Neutral Cu on the Mg site in CuAu₂Y₃Mg₃ [#157] (supercell of 27 atoms) was studied in HSE, where its density of states within about 0.4 eV of the Fermi level equals 0.647 states/eV per atom.
SnZn₄Au₃Sr₂ [#115] was studied in DFT-LDA (remark: doubtful: it includes the strain energy of another functional's geometry), where its formation energy equals -0.5 eV/atom.
Within GGA-PBEsol, a neutral La vacancy (14-fold site) in La5GeSi2 [Fmmm] (32-atom cell) is found to have a density of states within about 0.4 eV of the Fermi level of 0.910 states/eV per atom.
Within HSE, a (010) slab of Pd₃Sb₂ [#72] (t_film = 5.4 Å) (remark: doubtful) is found to have a density of states within about 0.2 eV of the Fermi level of 0.553 states/eV per atom.